Simulation summary

compound; symmetry; system; method; remark; result
alpha-Ti; P63/mmc; +4.5% shear strain between [11-20] and [1-100]; GFN1-xTB (tight binding); -; "energy relative to the unstrained cell 7.182 meV/atom; shear stress 2.781 GPa"
zinc-blende ZnS; F-43m, cubic; [110]–[001] shear strain: +6.75%; DFT (PBEsol); -; "energy relative to the unstrained cell 13.27 meV/atom; shear stress 3.251 GPa"
TeSe2; R-3m, rhombohedral; (0001) in-plane biaxial strain of +1%; vdW-DF-C09; -; "energy relative to the unstrained cell 1.382 meV/atom; mean in-plane stress, positive in tension 0.845 GPa"
ordered CdS0.25Se0.75; Pm, monoclinic; (001) in-plane biaxial strain of +0.8%; DFT (PBEsol); -; "energy relative to the unstrained cell 0.781 meV/atom; mean in-plane stress, positive in tension 0.576 GPa"
SrCaLa4In2N2; I4/mmm, tetragonal; uniaxial [110] strain of +1.2%; DFT (PBEsol); -; "energy relative to the unstrained cell 1.230 meV/atom; uniaxial stress, positive in tension 1.295 GPa"
full-Heusler NbFe2Al; Fm-3m; +2% biaxial strain in the (110) plane, other dimensions held; OFR2; -; "energy relative to the unstrained cell 15.55 meV/atom; mean in-plane stress, positive in tension 10.12 GPa"
ScAl5N6; P-4m2; +1.6% biaxial strain in the (110) plane; DFT (PBEsol); -; "energy relative to the unstrained cell 3.808 meV/atom; mean in-plane stress, positive in tension 3.424 GPa"
InAlO3; R3m, rhombohedral; uniaxial [11-20] strain of +1.5%; DFT (PBEsol); -; "energy relative to the unstrained cell 1.446 meV/atom; uniaxial stress, positive in tension 2.934 GPa"
double perovskite K2LiAlH6; -; (001) in-plane biaxial strain of +1.6%; WC; -; "energy relative to the unstrained cell 0.942 meV/atom; mean in-plane stress, positive in tension 0.934 GPa"
InSb; Cmcm, orthorhombic; (010) in-plane biaxial strain of +1.2%; SevenNet-0 (machine-learned potential); doubtful; "energy relative to the unstrained cell 1.700 meV/atom; mean in-plane stress, positive in tension 0.736 GPa"
PtNiCuAl3; P3m1, trigonal; uniaxial [1-100] strain of +2.4%; DFT (PBEsol); doubtful; energy relative to the unstrained cell 2.186 meV/atom
LaAuSe2; C2/m, monoclinic; (001) in-plane biaxial strain of -2%; r2SCAN meta-GGA; -; "energy relative to the unstrained cell 4.219 meV/atom; mean in-plane stress, positive in tension -1.099 GPa"
IrIn6; P4/mmm, tetragonal; (110) in-plane biaxial strain of +3%; HSE06 hybrid DFT; doubtful; energy relative to the unstrained cell 8.475 meV/atom
TaNb3AsBi3; Pmm2, orthorhombic; uniaxial [010] strain of +2.4%; MACE-MPA-0 (machine-learned potential); -; "energy relative to the unstrained cell 2.101 meV/atom; uniaxial stress, positive in tension 1.276 GPa"
AlCu; P6/mmm; +1.2% uniaxial strain along [1-100]; EAM (force field); -; "energy relative to the unstrained cell 0.620 meV/atom; uniaxial stress, positive in tension 1.125 GPa"
ordered HgS0.5Te0.5; P-4m2, tetragonal; (001) in-plane biaxial strain of +2%; PBEsol+D3(BJ); -; "energy relative to the unstrained cell 2.509 meV/atom; mean in-plane stress, positive in tension 0.713 GPa"